Within HSE06, Pd3Zn2O8(110) [C2/m] (10.0 Å thin film) is found to have a theoretical E_g of 1.7 eV.
Sr2HfSnO6(100) [I4/m] (8.5 Å thin film) was studied in PBEsol, where its theoretical E_g equals 2.5 eV.
Within r2SCAN+SOC, RuB(10-10) [P63/mmc] (9.8 Å thin film) is found to have a theoretical E_g of 0.0 eV.
Sr2CaIr(010) [Pnma] (4.8 Å thin film) was studied in HSE06, where its theoretical E_g equals 0.0 eV.
Within PBEsol, CaPdAuGa2(100) [P4/nmm] (8.4 Å thin film) is found to have a theoretical E_g of 0.0 eV.
The (001) surface of V2Ni13 [P-1] (12.3 Å film) was studied in HISS, where its theoretical E_g equals 0.0 eV.
A free-standing 2D crystal of ordered WSe0.5Te1.5 [Pmc21] (1L nanosheet) was studied in TASK, where its theoretical E_g equals 1.4 eV.
Within WC, Rb2SrSnTe4 [I-42m] is found to have a theoretical E_g of 1.2 eV.
HgSnS(11-20) [P3m1] (7.9 Å thin film) was studied in HSE06, where its theoretical E_g equals 1.6 eV.
CaBi2O6 [P-31m] was studied in HISS, where its theoretical E_g equals 3.6 eV.
Mg13Mn(010) [C2/m] (8.7 Å thin film) was studied in PBEsol (remark: not the ground state), where its theoretical E_g equals 0.0 eV.
Be2Cd2Sn3PbAs8 [C2] was studied in EV93, where its theoretical E_g equals 0.0 eV.
Within PBEsol+DMFT, Ni3Bi2Te2 [C2/m] is found to have a theoretical E_g of 0.0 eV.
Cs2AuMnBr6 [I4/mmm] was studied in HISS, where its theoretical E_g equals 1.2 eV.
Within HSE06, the (11-20) surface of MgSnCoF6 [P312] (10.6 Å film) (remark: doubtful: two programs disagree under PBEsol) is found to have a theoretical E_g of 4.8 eV.
Within PBEsol, Ca2Mg6Y(10-10) [P6/mmm] (7.9 Å thin film) is found to have a theoretical E_g of 0.0 eV.